Calculated properties

orthorhombic Au$_{5}$ZnGa [Cmcm, #63]
functional: r²SCAN
magnitude of C$_{Q}$(Ga): 33.8 MHz
Ga NQR frequency ν$_{NQR}$ (highest line): 16.9 MHz